DFT results

Crystal	System	Theory	Remark	Result
AlN(0001) slab in which three of every four top aluminum atoms carry NH2 and the fourth carries NH3	reaction Ru(acac)2(CO)2 → Ru(acac)2(CO)* + CO (Ru(acac)2(CO)2 = bis(acetylacetonato)dicarbonylruthenium), 1.00 nm² cell	r²SCAN+rVV10	the polar slab has an unscreened field	Bader charge on the reacting N atom in the transition state -1.53 e; Bader charge on the reacting Ru atom in the transition state 1.38 e; Bader charge on the reacting C atom in the transition state 1.19 e
amorphous Si2N2O (1.7 NH2/nm², 3.4 OH/nm², 3.4 NH/nm²)	reaction N-H* + GeH4 → N-GeH3* + H2, 1.18 nm² cell	r²SCAN+rVV10	one patch of a glass that a learned potential made; the slab has a lower form	Bader charge on the reacting N atom in the transition state -1.53 e; Bader charge on the reacting Ge atom in the transition state 1.50 e